Compound & Symmetry & Method & Calculated band gap [eV] \\
\hline
AlCuP$_2$S$_6$ & No. 147 & HSE06+D3 & 3.19 \\
PaEu$_2$O$_4$Cl & No. 123 & r²SCAN & 0.00 \\